[HSE06+SOC] IrAsSe [Pca2₁], electron transport: thermopower S with 1e+18 carriers/cm³ at 300 K = -444 μV/K, thermopower S with 1e+19 carriers/cm³ at 300 K = -250 μV/K, thermopower S with 1e+20 carriers/cm³ at 300 K = -90 μV/K, thermopower S with 1e+21 carriers/cm³ at 300 K = -48 μV/K
[r2SCAN+SOC] SrAlSi₅O₂N₇ [P1], holes: thermopower S with 1e+18 carriers/cm³ at 600 K = 692 μV/K, thermopower S with 1e+19 carriers/cm³ at 600 K = 494 μV/K, thermopower S with 1e+20 carriers/cm³ at 600 K = 299 μV/K, thermopower S with 1e+21 carriers/cm³ at 600 K = 121 μV/K
[r2SCAN+rVV10] Nb₂NiSe₂S₄ [C2/m], absolute temperature 600 K: median group velocity of heat-carrying phonons along the direction of highest thermal conductivity = 2.8 km s⁻¹, median τph (heat carriers, highest-κ direction) = 9.3 ps
[DFT (r2SCAN)] La₃O₄Br [Cmcm], absolute temperature 600 K: cubic anharmonicity of the forces at classical thermal amplitudes as a percentage of the harmonic term = 21, percentage of the inverse lifetime of heat-carrying phonons due to four-phonon collisions = 19, percentage of lattice thermal conductivity from wave-like tunnelling = 18
[DFT (r2SCAN)] LuCoC₂ [Amm2]: resistivity temperature coefficient α at 300 K = 0.45 % per K, ρ(77 K) = 3.7 μΩ·cm, resistivity of a 8 nm nanowire along the most favorable of the three axes at 300 K = 38 μΩ·cm, current-weighted electron mean free path at 300 K = 5.3 nm, Drude lifetime τD at T = 300 K = 17 fs, electronic thermal conductivity κe at 300 K estimated using the Wiedemann-Franz law = 17 W/mK
[DFT (r2SCAN)] DyRu₂Ge₂ [I4/mmm]: rms displacement of Dy along c at 298 K = 0.099 Å, Dy RMS displacement ⊥ c at 298 K = 0.086 Å, rms displacement of Ru along c at 298 K = 0.077 Å, Ru RMS displacement ⊥ c at 298 K = 0.061 Å, rms displacement of Ge along c at 298 K = 0.073 Å, Ge RMS displacement ⊥ c at 298 K = 0.069 Å
[r2SCAN+U] TiTa₃O₆ [R-3], absolute temperature 300 K: wavenumber below which vibrational modes carry 50% of the heat current = 50 1/cm, wavenumber below which vibrational modes carry 90% of the heat current = 98 1/cm
[r2SCAN+rVV10 and r2SCAN] ZnIn2Te4 [I-4]: ⟨ħω_LO⟩ = 21 meV